1. non-polar orthorhombic (Pbcn) Hf0.5Zr0.5O2 with Al on 6.25% of the cation sites and Ta on 6.25% of the cation sites, clamped to the polar phase's (001) plane at -2% biaxial strain, in its own lowest orientation, one quasi-random Hf14Zr14Al2Ta2O64 cell: r2SCAN+rVV10 effective coordination number of aluminum 5.9, mean Al bond length 1.949 Å, effective coordination number of hafnium 5.7, mean Hf bond length 2.074 Å, effective coordination number of zirconium 5.8, mean Zr bond length 2.092 Å
2. rs-Al0.67Sc0.33N with 8.33 cation% Zn and 8.33 cation% Ti, zero pressure, one Al24Sc16Ti4Zn4N48 SQS: r2SCAN+rVV10 effective coordination number of aluminum 5.8, mean Al bond length 2.071 Å, effective coordination number of scandium 5.9, mean Sc bond length 2.170 Å, effective coordination number of zinc 5.8, mean Zn bond length 2.184 Å
3. NaCl-type Al0.67Sc0.33N with hafnium substituting for 8.33% of the cations and carbon for 8.33% of the anions, zero pressure, one Al28Sc16Hf4C4N44 SQS: r2SCAN+rVV10 effective coordination number of aluminum 5.7, mean Al bond length 2.088 Å, effective coordination number of scandium 5.9, mean Sc bond length 2.184 Å, effective coordination number of hafnium 5.9, mean Hf bond length 2.177 Å
4. layered hexagonal (held flat) AlN with O on 6.25% of the anion sites and compensating vacancies on 2.08% of the cation sites, clamped to the wurtzite phase's (0001) plane at -3% biaxial strain, Al47N45O3 cell: r2SCAN+rVV10 effective coordination number of aluminum 3.2, mean Al bond length 1.751 Å, effective coordination number of nitrogen 3.2, mean N bond length 1.754 Å, effective coordination number of oxygen 2.0, mean O bond length 1.702 Å